Simulation summary

When trigonal Ba3Th20P24 [P-3m1] is calculated with r2SCAN meta-GGA, the formation energy is -1.64 eV/atom.
We ran r2SCAN meta-GGA on Hf3ZrO8 [P1] and found that its formation energy is -3.79 eV/atom.
When cubic Sc6PtCd [F4132] is calculated with r2SCAN meta-GGA, the formation energy is -0.33 eV/atom.
We ran r²SCAN+rVV10 on orthorhombic MnW17S36 [Amm2] and found that its formation energy is -0.88 eV/atom.